Simulation summary

beta-gallium selenide; r2SCAN+D4; net spin moment 0.00 μB/atom
Sn2Sb2Te4Se (P-3m1, #164); HSE06+D3; net spin moment 0.00 μB/atom
YNbN2 (R-3m, #166); r²SCAN; net spin moment 0.00 μB/atom
Ca2BeAsP (Cmc2_1, #36); r2SCAN+rVV10; net spin moment 0.00 μB/atom
Ba3Co10O17 (R-3m, #166); r²SCAN (remark: the magnetic order is undecided); net spin moment 0.13 μB/atom
Zn31SnO16Se16 (C2, #5); r2SCANh; net spin moment 0.00 μB/atom
Cd(HF2)2 (Fddd); r2SCAN+rVV10; net spin moment 0.00 μB/atom
Nb2Pd3Se8 (Pbam, #55); r2SCAN+rVV10; net spin moment 0.00 μB/atom